Calculated properties

- La2Mn2Si2C [C2/m]: r²SCAN (remark: With all its spins parallel, the crystal lies 143 meV per spin above this order in r2SCAN, which is far more than in the model. So its spins don't follow the model, and none of these values can be relied on) Curie-Weiss temperature θ$_{CW}$ 298 K
- PdAuAl$_{2}$ [#123]: r²SCAN EFG tensor eigenvalue V$_{zz}$ for Au -5.09 ×10²¹ V/m², asymmetry parameter η of the Au EFG tensor 0.00